optB88-vdW predicts that a (10-11) slab of Pd3S2 [R32, No. 155] (thickness t = 4.4 Å) has a DOS near E_F (about ±0.2 eV) of 0.523 states/eV per atom.
r2SCAN predicts that a neutral In vacancy (site 2 of 6) in In8P7As [Amm2, No. 38] (32-site supercell) has a mean outward displacement of first-shell atoms from the defect site of -0.142 Å and a maximum host-atom displacement Δr_max of 0.157 Å.